{"formula": "Bi_2/β-Si3N4(10-10), NH2 density 4.5 nm⁻², NH density 4.5 nm⁻²", "case": "lowest-energy structure found, unreacted with the surface", "xc": "PBEsol", "remark": "the same calculation in r2SCAN+rVV10 missed its lab check; may include a change of the surface itself", "island binding energy per atom with respect to well-separated adatoms (> 0 if bound) [eV]": 1.66, "dissociation energy for loss of one atom as an isolated adatom [eV]": 3.32, "average energy per atom needed to remove all atoms of the cluster from the surface to vacuum as free atoms [eV]": 1.81}
{"formula": "amorphous oxide of In and Ga in the atomic ratio 3:1", "case": "O atom (bonded to 1 In and 2 Ga at 1.83 to 2.09 Å), quenched sample no. 7, free of defects", "xc": "LAK on r2SCAN geometries", "remark": "such values missed their lab check; a learned potential made the glass", "electric quadrupole coupling constant C_Q of the O-17 nucleus [MHz]": 4.79}
{"formula": "a single Pd adatom on bare monoclinic HfO2(-111)", "xc": "transition-state theory on HSE06//r2SCAN+rVV10 with r2SCAN+rVV10's prefactor", "remark": "the same calculation in r2SCAN+rVV10 missed its lab check on barriers", "hop frequency per pathway in the easiest direction at 25 °C [s⁻¹]": 600000, "hop frequency per pathway in the easiest direction at 100 °C [s⁻¹]": 1.4e+07, "hop frequency per pathway in the easiest direction at 250 °C [s⁻¹]": 4.9e+08, "hop frequency per pathway in the easiest direction at 400 °C [s⁻¹]": 3.6e+09}
{"formula": "cubic O3Y2", "sg": "Ia-3", "case": "N incorporated on the O sublattice next to an interstitial H atom, charge 0, C1 symmetry, atom: the defect's H, with 1 N and 3 Y as neighbours", "xc": "r2SCAN", "on-site force constant along the stiffest axis (all other atoms fixed) [eV/Å²]": 37.3, "on-site IFC (intermediate axis, other atoms fixed) [eV/Å²]": 2.91, "on-site force constant along the softest direction (all other atoms fixed) [eV/Å²]": 1.78, "harmonic zero-point energy difference (H minus D) [meV]": 84}
{"formula": "rutile O2Sn", "case": "interstitial Hf atom, at the lowest point of the migration energy curve", "xc": "HSE06", "remark": "not checked against measurements", "lowest principal value of the elastic dipole tensor for q = +4, E_F = E_VBM (positive = expansive) [eV]": 17.2, "second-largest principal value of the elastic dipole tensor P_ij at q = +4 with the Fermi level at the valence band edge (positive sign for expansion) [eV]": 18.0, "largest principal value of the elastic dipole tensor in charge state +4 with the Fermi level at the VBM (positive for lattice expansion) [eV]": 30.3}
{"formula": "SiH3SiH2 adsorbed on Si-terminated tetragonal WSi2(112) precovered with 9.6 Si per nm²", "case": "1.24 nm² cell", "xc": "rev-vdW-DF2", "remark": "this method missed its lab check on clean surfaces; the surface itself rearranges", "formation energy referenced to gas-phase SiH4 and H2 [eV]": -0.90, "adsorption energy difference from the bare surface (positive if weaker) [eV]": 0.06}
{"formula": "2H-AlN", "case": "Ca incorporated on the Al sublattice next to Sc incorporated on the Al sublattice, charge +1, spin 1, about Cs symmetry, nucleus: Al with 4 N at 1.85 to 1.91 Å, 1.91 Å from the atom with the most spin, mean of 2 alike", "xc": "r2SCAN on HSE06 geometries", "²⁷Al C_Q [MHz]": 5.79, "atomic spin population (Voronoi partitioning) [electrons]": -0.006}
{"formula": "wurtzite GaN", "sg": "P63mc", "case": "B on Ga's site next to Mg on Ga's site, charge 0, spin 1/2, about C1 symmetry, nucleus: Ga with 4 N at 1.92 to 1.94 Å, 1.94 Å from the atom with the most spin", "xc": "HSE06", "remark": "the isotropic part lacks core polarization", "⁶⁹Ga principal hyperfine coupling constant (smallest in magnitude) [MHz]": -88.8, "intermediate-magnitude principal value of the ⁶⁹Ga hyperfine tensor [MHz]": -96.7, "principal value of A(⁶⁹Ga) with the greatest magnitude [MHz]": -100}